Calculated properties

Within r2SCAN+rVV10, a vacuum-separated Hf<sub>0.5</sub>Zr<sub>0.5</sub>O<sub>2</sub> (010) slab containing 6 cation planes and constructed from the antipolar orthorhombic structure (space group Pbca) (indices based on a 10.0 × 5.2 × 5.1 Å unit cell, alternating Hf/Zr layers, 2 NH substituted for O per 51 Å² on each side) (remark: not checked against measurements; sensitive to the arrangement of H; the k-mesh can miss a band edge) is found to have a bulk-referenced EA on the higher-vacuum-level side of the slab of 3.41 eV and an electron affinity from the bulk CBM at the surface with the lower vacuum level of 3.25 eV.
Within optB88-vdW//rev-vdW-DF2, the reaction 5 Ti(N(CH3)2)4(g) + 3 SiH3N(CH3)2(g) → Ti5Si3(s) + 23 CH3NCH2(g) + 16 H2(g) (remark: this method missed its lab check, putting depositions too far uphill) is found to have an electronic contribution to the reaction energy of 31.81 eV, a Gibbs reaction energy at 200 °C, all gases at 1 bar each of 7.43 eV, a Gibbs reaction energy at 300 °C, all gases at 1 bar each of 3.20 eV and a Gibbs reaction energy at 400 °C, all gases at 1 bar each of -1.07 eV.